r2SCAN+rVV10 gives trivalent Si center back-bonded to two N atoms and one O atom near the Si(001)/Si4O5N2 interface (1.9 Å into the amorphous Si4O5N2 from interface 1, total charge 0, reaction: Si-Cl + H2O → Si-OH + HCl) (remark: one path at one site in one model; not checked against measurements) an energy of reaction (final minus initial state) of -0.39 eV.

HISS gives a Ge dangling bond (backed by three Ge) near the interface of Al2O3 on Ge(001) (0.7 Å into the Ge from interface 1, the upper (001) face of Ge against Al2O3, total charge 0, reaction: Ge-H + H2O → Ge-OH + H2) (remark: one path at one site in one model; an end point may not be fully relaxed; the path dips below its start; not checked against measurements) an energy of reaction (final minus initial state) of 0.23 eV.

HSE06 gives a regular O atom near the interface of SiO2 on Si0.5Ge0.5(001) strained to Si (0.1 Å into the Si0.5Ge0.5 from interface 2, total charge +1, reaction: H in a bond of the channel → H on the interface's O) (remark: one path at one site in one model; not checked against measurements) an energy of reaction (final minus initial state) of -0.04 eV.

r2SCAN predicts that a regular Hf-O bond near the interface of monoclinic HfO2(001) on amorphous SiO2 (0.1 Å into the monoclinic HfO2 from interface 2, total charge 0, reaction: among the atoms of Hf-O + H2, a step that breaks Si-O and H-H and forms Si-H, Si-O and O-H) (remark: one path at one site in one model; not checked against measurements) has an energy of reaction (final minus initial state) of 1.40 eV.

HISS predicts that near-interface O vacancy in GeO2/Ge(001) (5.1 Å into the amorphous GeO2 from interface 2, total charge +1, reaction: among the atoms of Ge-H-Ge, a step that breaks Ge-H and forms O-H) (remark: one path at one site in one model; not checked against measurements) has an energy of reaction (final minus initial state) of 0.41 eV.

HISS predicts that missing O atom near the interface of amorphous La2O3 with amorphous HfO2 (0.5 Å into the amorphous La2O3 from interface 1, total charge 0, reaction: the O vacancy + H2 → 2 H on its cations) (remark: one path at one site in one model; the start was held apart, and is no minimum; the H2 is bound to the site; not checked against measurements) has an energy of reaction (final minus initial state) of -2.48 eV.

r2SCAN+rVV10 predicts that a Si dangling bond back-bonded to two C and one O near the SiO2/3C-SiC(001) interface (0.8 Å into the 3C-SiC from interface 1, total charge 0, reaction: Si• + H2 → Si-H + H) (remark: one path at one site in one model; the reactants have a lower arrangement; the products have a lower arrangement; the same calculation in HSE06 missed its lab check) has an energy of reaction (final minus initial state) of 0.68 eV.

HISS gives a regular Si-Ge bond near the interface of SiO2 on Ge(001) (0.2 Å into the amorphous SiO2 from interface 2, total charge +1, reaction: Si-H-Ge → Si-Ge + H on a nearby anion) (remark: one path at one site in one model; an end point may not be fully relaxed; the path dips below its end; the products have a lower arrangement; not checked against measurements) an energy of reaction (final minus initial state) of 0.34 eV.

r2SCAN predicts that an ordinary near-interface As–As bond in Al2O3/GaAs(001) (As-terminated substrate) (1.0 Å into the GaAs from interface 1, the upper As-terminated (001) face of GaAs against Al2O3, total charge +1, reaction: among the atoms of As-H-As, a step that breaks As-As and As-H and forms As-As and As-H) (remark: one path at one site in one model; not checked against measurements) has an energy of reaction (final minus initial state) of -0.28 eV.

HSE06 predicts that a normal Si-O bond close to the Si(001)/SiO2 interface (0.7 Å into the amorphous SiO2 from interface 1, total charge 0, reaction: among the atoms of Si-O + HF, a step that breaks F-H and forms Si-F and O-H) (remark: one path at one site in one model; the reactants have a lower arrangement; not checked against measurements) has an energy of reaction (final minus initial state) of 0.53 eV.

HSE06 predicts that an intact Si-O bond near the interface of HfO2/SiO2 on Si(110) (1.0 Å into the amorphous SiO2 from interface 1, the upper (110) face of Si against SiO2, total charge 0, reaction: among the atoms of Si-O + HF, a step that breaks O-H and F-H and forms O-H, Si-F, O-Hf and Si-F) (remark: one path at one site in one model; an end point may not be fully relaxed; not checked against measurements) has an energy of reaction (final minus initial state) of 0.48 eV.

r2SCAN+rVV10 predicts that a gallium dangling bond back-bonded to three nitrogen atoms near the interface of SiO2 on polar GaN faces (0.7 Å into the GaN from interface 1, the Ga face, (0001), of GaN against SiO2, total charge 0, reaction: among the atoms of Ga-H + H2O, a step that breaks Ga-H and O-H and forms Ga-O, Ga-H and H-H) (remark: one path at one site in one model; not checked against measurements) has an energy of reaction (final minus initial state) of 0.92 eV.